rev-vdW-DF2 predicts that the reaction CoCp2* → Co(cyclo[CCHCHCHCH])(Cp)* + H* on Co/Si-terminated CoSi(100) precovered with 20.5 Co per nm² (lateral cell area: 1.56 nm²) (remark: this method missed its lab check on clean surfaces' barriers; it may split as it lands) has a forward activation barrier from the adsorbed reactant of 0.42 eV.